{"compound": "Sc2GaB2", "space_group": "No. 65", "method": "r2SCAN", "imaginary part of the interband dielectric function at 0.5 eV": 35, "imaginary part of the interband dielectric function at 0.75 eV": 35, "imaginary part of the interband dielectric function at 1 eV": 22, "imaginary part of the interband dielectric function at 1.25 eV": 17, "imaginary part of the interband dielectric function at 1.5 eV": 14, "imaginary part of the interband dielectric function at 2 eV": 13}
{"compound": "La8Sb3AsTe4", "space_group": "R-3m", "method": "r²SCAN+rVV10", "imaginary part of the interband dielectric function at 0.5 eV": 6.4, "imaginary part of the interband dielectric function at 0.75 eV": 2.3, "imaginary part of the interband dielectric function at 1 eV": 0.99, "imaginary part of the interband dielectric function at 1.25 eV": 0.60, "imaginary part of the interband dielectric function at 1.5 eV": 0.94, "imaginary part of the interband dielectric function at 2 eV": 4.5}
{"compound": "NbV4N2", "space_group": "No. 12", "method": "r2SCAN", "imaginary part of the interband dielectric function at 0.5 eV": 85, "imaginary part of the interband dielectric function at 0.75 eV": 59, "imaginary part of the interband dielectric function at 1 eV": 46, "imaginary part of the interband dielectric function at 1.25 eV": 38, "imaginary part of the interband dielectric function at 1.5 eV": 31, "imaginary part of the interband dielectric function at 2 eV": 28}
{"compound": "Mg3Pd3Ga2", "space_group": "No. 63", "method": "r2SCAN", "imaginary part of the interband dielectric function at 0.5 eV": 116, "imaginary part of the interband dielectric function at 0.75 eV": 68, "imaginary part of the interband dielectric function at 1 eV": 47, "imaginary part of the interband dielectric function at 1.25 eV": 26, "imaginary part of the interband dielectric function at 1.5 eV": 18, "imaginary part of the interband dielectric function at 2 eV": 9.2}
{"compound": "HoNi2Ge2", "space_group": "No. 139", "method": "r2SCAN", "imaginary part of the interband dielectric function at 0.5 eV": 54, "imaginary part of the interband dielectric function at 0.75 eV": 32, "imaginary part of the interband dielectric function at 1 eV": 21, "imaginary part of the interband dielectric function at 1.25 eV": 13, "imaginary part of the interband dielectric function at 1.5 eV": 11, "imaginary part of the interband dielectric function at 2 eV": 9.1}
{"compound": "SrAu2Ga5", "space_group": "No. 71", "method": "r2SCAN", "imaginary part of the interband dielectric function at 3 eV": 13, "imaginary part of the interband dielectric function at 5 eV": 4.2}
{"compound": "La5Pt2Ge5", "space_group": "C2/m", "method": "r2SCAN", "imaginary part of the interband dielectric function at 0.5 eV": 41, "imaginary part of the interband dielectric function at 0.75 eV": 41, "imaginary part of the interband dielectric function at 1 eV": 35, "imaginary part of the interband dielectric function at 1.25 eV": 28, "imaginary part of the interband dielectric function at 1.5 eV": 20, "imaginary part of the interband dielectric function at 2 eV": 15}
{"compound": "Ca2Pt3InGa4", "space_group": "No. 115", "method": "r2SCAN", "imaginary part of the interband dielectric function at 0.5 eV": 63, "imaginary part of the interband dielectric function at 0.75 eV": 43, "imaginary part of the interband dielectric function at 1 eV": 32, "imaginary part of the interband dielectric function at 1.25 eV": 25, "imaginary part of the interband dielectric function at 1.5 eV": 22, "imaginary part of the interband dielectric function at 2 eV": 12}
{"compound": "Y2TiPt3Ga4", "space_group": "No. 115", "method": "r2SCAN", "imaginary part of the interband dielectric function at 3 eV": 9.6, "imaginary part of the interband dielectric function at 5 eV": 7.3}
{"compound": "La2IrZn", "space_group": "No. 38", "method": "r2SCAN", "imaginary part of the interband dielectric function at 3 eV": 15, "imaginary part of the interband dielectric function at 5 eV": 6.7}
{"compound": "Sr2Pt2Cu", "space_group": "No. 71", "method": "r2SCAN", "imaginary part of the interband dielectric function at 3 eV": 8.5, "imaginary part of the interband dielectric function at 5 eV": 6.2}
{"compound": "NiPtCuIn", "space_group": "No. 216", "method": "r2SCAN", "imaginary part of the interband dielectric function at 3 eV": 8.3, "imaginary part of the interband dielectric function at 5 eV": 8.5}
{"compound": "Nb4CAs2", "space_group": "No. 55", "method": "r2SCAN", "imaginary part of the interband dielectric function at 0.5 eV": 70, "imaginary part of the interband dielectric function at 0.75 eV": 45, "imaginary part of the interband dielectric function at 1 eV": 36, "imaginary part of the interband dielectric function at 1.25 eV": 32, "imaginary part of the interband dielectric function at 1.5 eV": 27, "imaginary part of the interband dielectric function at 2 eV": 22}
{"compound": "Mg8Sn2Bi", "space_group": "C2/m", "method": "r2SCAN", "imaginary part of the interband dielectric function at 3 eV": 13, "imaginary part of the interband dielectric function at 5 eV": 2.4}
{"compound": "YSc2Fe", "space_group": "No. 123", "method": "r2SCAN", "imaginary part of the interband dielectric function at 0.5 eV": 38, "imaginary part of the interband dielectric function at 0.75 eV": 26, "imaginary part of the interband dielectric function at 1 eV": 26, "imaginary part of the interband dielectric function at 1.25 eV": 29, "imaginary part of the interband dielectric function at 1.5 eV": 22, "imaginary part of the interband dielectric function at 2 eV": 15}
{"compound": "Sr2PdCu4Ge3", "space_group": "No. 115", "method": "r2SCAN", "imaginary part of the interband dielectric function at 0.5 eV": 73, "imaginary part of the interband dielectric function at 0.75 eV": 37, "imaginary part of the interband dielectric function at 1 eV": 27, "imaginary part of the interband dielectric function at 1.25 eV": 17, "imaginary part of the interband dielectric function at 1.5 eV": 16, "imaginary part of the interband dielectric function at 2 eV": 12}
{"compound": "Y3Mg7Ru", "space_group": "P63/mmc", "method": "r2SCAN", "imaginary part of the interband dielectric function at 0.5 eV": 156, "imaginary part of the interband dielectric function at 0.75 eV": 77, "imaginary part of the interband dielectric function at 1 eV": 46, "imaginary part of the interband dielectric function at 1.25 eV": 28, "imaginary part of the interband dielectric function at 1.5 eV": 19, "imaginary part of the interband dielectric function at 2 eV": 13}
{"compound": "Ca4Pd", "space_group": "No. 141", "method": "r2SCAN", "imaginary part of the interband dielectric function at 0.5 eV": 71, "imaginary part of the interband dielectric function at 0.75 eV": 56, "imaginary part of the interband dielectric function at 1 eV": 28, "imaginary part of the interband dielectric function at 1.25 eV": 16, "imaginary part of the interband dielectric function at 1.5 eV": 9.7, "imaginary part of the interband dielectric function at 2 eV": 4.3}
{"compound": "La6PtAu5", "space_group": "No. 71", "method": "r2SCAN", "imaginary part of the interband dielectric function at 3 eV": 5.8, "imaginary part of the interband dielectric function at 5 eV": 11}
{"compound": "ScMg3Ag2", "space_group": "No. 26", "method": "r2SCAN", "imaginary part of the interband dielectric function at 3 eV": 9.3, "imaginary part of the interband dielectric function at 5 eV": 2.5}
{"compound": "Y3Pt5Si", "space_group": "No. 74", "method": "r2SCAN", "imaginary part of the interband dielectric function at 0.5 eV": 81, "imaginary part of the interband dielectric function at 0.75 eV": 50, "imaginary part of the interband dielectric function at 1 eV": 35, "imaginary part of the interband dielectric function at 1.25 eV": 27, "imaginary part of the interband dielectric function at 1.5 eV": 22, "imaginary part of the interband dielectric function at 2 eV": 16}
{"compound": "BaMg2AgGa", "space_group": "No. 107", "method": "r2SCAN", "imaginary part of the interband dielectric function at 3 eV": 7.3, "imaginary part of the interband dielectric function at 5 eV": 3.6}
{"compound": "LaAlGe", "space_group": "P-6m2", "method": "r2SCAN", "imaginary part of the interband dielectric function at 3 eV": 13, "imaginary part of the interband dielectric function at 5 eV": 9.8}
{"compound": "La2Pd3GaAs4", "space_group": "No. 115", "method": "r2SCAN", "imaginary part of the interband dielectric function at 0.5 eV": 73, "imaginary part of the interband dielectric function at 0.75 eV": 42, "imaginary part of the interband dielectric function at 1 eV": 24, "imaginary part of the interband dielectric function at 1.25 eV": 18, "imaginary part of the interband dielectric function at 1.5 eV": 20, "imaginary part of the interband dielectric function at 2 eV": 17}